DFT results

[mBJ] Ca3ZnSe4 (Pm-3m): electron effective mass m* = 0.11 m_0
[optB88-vdW] tetragonal Ge₃SSe₂ (I4/mmm) (remark: doubtful: the gap is so narrow that the bands may be inverted): electron effective mass m* = 0.12 m_0
[GFN1-xTB (tight binding)] 24R-SiC (R3m), (0001)-plane biaxial strain: +3%: electron effective mass m* = 0.60 m_0; vs experiment: unstrained SiC (phase not stated): electron mass 0.6 m_e (mean value)
[PBEsol] NaCO2 (P21/c), +0.5% uniaxial strain along [010]: electron effective mass m* = 2.89 m_0
[PBEsol+SOC] SnSSe, sheet, +3% biaxial strain in its plane: electron effective mass m* = 0.37 m_0
[BLYP+D3] sinoite (Si₂N₂O), +2% [100] uniaxial strain: electron effective mass m* = 0.54 m_0
[MS2] hexagonal MoSeTe (P6₃mc), pressure: 8 GPa: electron effective mass m* = 0.40 m_0
[r²SCAN] tetragonal TaGaCaSrO₆ (I4̄) (remark: doubtful): electron effective mass m* = 1.87 m_0
[PBE+D3(BJ)] monoclinic Bi₃SbSeTe₅ (Pm), -0.8% [100] uniaxial strain (remark: doubtful: the gap is so narrow that the bands may be inverted): electron effective mass m* = 0.13 m_0
[PBE] natisite-type TiLi₂SiO₅, (001)-plane biaxial strain: +0.75%: electron effective mass m* = 2.27 m_0
[PBEsol] trigonal TiSi₃C₄ (P3m1): electron effective mass m* = 0.44 m_0
[PBEsol+U] tetragonal Zn₇S₅Se₂ (I4̄m2): electron effective mass m* = 0.17 m_0
[PBEsol] orthorhombic TiZrPb₂O₆ (Pmm2), (001)-plane biaxial strain: -1% (remark: doubtful): electron effective mass m* = 1.04 m_0
[PBEsol] rhombohedral InSc₂Y₂N₅ (R3m), -0.75% [0001] uniaxial strain: electron effective mass m* = 0.34 m_0
[PBEsol] tetragonal MoWO₆ (P4cc) (remark: doubtful): electron effective mass m* = 0.24 m_0
[PBE+U] W3MoS12 (P4): electron effective mass m* = 0.38 m_0